Calculated properties

carbon (Fd-3m), Si–vacancy pair (Si_{C}–V_{C}), charge +1, spin 1/2, about C2h symmetry, nucleus: C with 4 C at 1.52 to 1.55 Å, 1.52 Å from the atom with the most spin, mean of 4 alike by PBEsol on HSE06 geometries → isotropic ¹³C hyperfine coupling a -2.62 MHz, axial ¹³C hyperfine coupling b (A∥ = a + 2b) 1.97 MHz, net spin on the atom (in its Voronoi cell) 0.011 electrons